DFT results

With RPBE, we obtain for the Al vacancy on Al-terminated D022 Al3Hf(001) (top atoms shifted to the lowest form found in the cut's own cell) (remark: not checked against measurements) an effective formation energy (stoichiometric bulk reference, 300 °C) of 0.24 eV. Calculations on Ga on Si's site in 3C-SiC (F-43m) (in its lowest form at each charge) with HSE06 (remark: not checked against measurements) yield a diagonal component of the isotropic elastic dipole tensor, P_11 = P_22 = P_33 (charge state -1, E_F at VBM, positive for lattice expansion) of 6.7 eV. Calculations on an In atom (bonded to 5 O at 2.05 to 2.20 Å) in a-In–Ga–Zn–O with cation ratio In:Ga:Zn = 1:1:2 (defect-free, quenched sample 5) with r²SCAN with semicore states (remark: such values missed their lab check, which had only other elements; a learned potential made the glass) yield a nuclear quadrupole interaction constant C_Q(¹¹⁵In) of 435 MHz. With PBEsol, we obtain for the hop of a single Ti impurity into an adjacent Cu vacancy in cubic Cu (copper) (Fm-3m) (2.53 Å jump with fractional vector 0, 0.5, 0.5) (remark: not checked against measurements) a forward hop barrier of 0.42 eV.